CaCoSi4O10 [Ccce] (at 300 K) was studied in r²SCAN+U, where its median MFP of heat-carrying phonons equals 1.9 nm and its median heat-carrier lifetime equals 0.86 ps.
Within DFT (r2SCAN), La2CN3Cl [No. 65] (T = 600 K) is found to have a median MFP of heat-carrying phonons of 6.8 nm and a median heat-carrier lifetime of 3.2 ps.
Within DFT (r2SCAN), La2O2(CO3) (lanthanum oxycarbonate) [No. 15] (T = 300 K) is found to have a median MFP of heat-carrying phonons of 35 nm and a median heat-carrier lifetime of 11 ps.
Within DFT (r2SCAN), Ce2CN3Cl [No. 65] (T = 600 K) is found to have a median MFP of heat-carrying phonons of 7.7 nm and a median heat-carrier lifetime of 3.2 ps.
Within DFT (r2SCAN), beta-copper pyrovanadate (T = 300 K) is found to have a median MFP of heat-carrying phonons of 10 nm and a median heat-carrier lifetime of 3.8 ps.
Within DFT (r2SCAN), Sr(N3)2 [Fddd] (at 300 K) is found to have a median MFP of heat-carrying phonons of 12 nm, a v_median of heat-carrying phonons of 2.3 km s⁻¹ and a median heat-carrier lifetime of 4.8 ps.
Within DFT (r2SCAN), OsSr2H6 [No. 225] (T = 300 K) is found to have a median MFP of heat-carrying phonons of 43 nm and a median heat-carrier lifetime of 19 ps.
PdSO3 (palladium sulfite) [No. 11] (T = 300 K) was studied in r²SCAN+rVV10, where its median MFP of heat-carrying phonons equals 32 nm and its median heat-carrier lifetime equals 8.1 ps.